DFT (r2SCAN) gives Zn substituting for In in Rh2PtIn (space group I4/mmm) (1 in 8) a ΔE_sub of 0.26 eV.
DFT (r2SCAN) gives a C dopant on a N site (C_{N}) (site 1 of 3) in Sc4YN5 (space group R-3m) (1 in 15) a ΔE_sub of 4.32 eV.
hybrid DFT (HSE06) predicts that a Te dopant on a S site (Te_{S}) in LiCNS (space group Pnma) (1 in 16) has a ΔE_sub of 1.32 eV.
r2SCAN-L gives a Ti dopant on a Hf site (Ti_{Hf}) in IrHfCa (space group P4/nmm) (1 in 8) (remark: doubtful: it includes the strain energy of another functional's geometry) a ΔE_sub of 0.22 eV.
DFT (r2SCAN) gives a Co dopant on a Ni site (Co_{Ni}) in NiNb3 (space group Pm-3n) (1 in 8) a ΔE_sub of 0.25 eV.
SevenNet-l3i5 (machine-learned potential) predicts that a Sn dopant on a Sb site (Sn_{Sb}) (site 3 of 4) in InNa3Sb2 (space group P21/c) (1 in 16) has a ΔE_sub of 0.67 eV.
hybrid DFT (HSE06) predicts that a Bi dopant on an Y site (Bi_{Y}) in pyrochlore V2Y2O7 (1 in 8) (remark: doubtful: it includes the strain energy of another functional's geometry) has a ΔE_sub of 7.22 eV.
r2SCAN+SOC predicts that an Al dopant on a Ge site (Al_{Ge}) in skutterudite Pt4SrGe12 (1 in 24) (remark: doubtful: it includes the strain energy of another functional's geometry) has a ΔE_sub of 0.00 eV.
DFT (PBEsol) predicts that Al substituting for Si (next to 3 Ge and 1 Si) in Ge3Si (space group C2) (1 in 6) has a ΔE_sub of 0.44 eV.
r2SCAN+rVV10 gives an Al dopant on a Ge site (Al_{Ge}) in GeSb4S7 (space group P-3m1) (1 in 4) (remark: doubtful) a ΔE_sub of -1.30 eV.
r2SCAN+rVV10 gives a P dopant on a Te site (P_{Te}) (5-fold site) in SnBa2Te3 (space group P-1) (1 in 18) (remark: doubtful: it includes the strain energy of another functional's geometry) a ΔE_sub of 2.07 eV.
DFT (PBEsol) predicts that a Cu dopant on a Mg site (Cu_{Mg}) (6-fold site) in majindeite (Mo3Mg2O8) (1 in 4) (remark: doubtful: a label or description may not fit the structure that was computed) has a ΔE_sub of 5.04 eV.
PET-OMat-S (machine-learned potential) predicts that a Bi dopant on a Ba site (Bi_{Ba}) (site 2 of 2) in 9R-barium ruthenate (space group R-3m) (1 in 6) has a ΔE_sub of 4.38 eV.
DFT (r2SCAN) gives a Sr dopant on a U site (Sr_{U}) in WUB4 (space group Cmmm) (1 in 4) (remark: doubtful) a ΔE_sub of 1.99 eV.
DFT (PBEsol) gives a Pt dopant on an Ag site (Pt_{Ag}) (site 2 of 4) in Cu2Ag7 (space group P-3m1) (1 in 28) a ΔE_sub of -0.33 eV.
BEEF-vdW predicts that a Ru dopant on an Ir site (Ru_{Ir}) in Zn4Ni2Ir (space group I4/mmm) (1 in 4) has a ΔE_sub of 0.62 eV.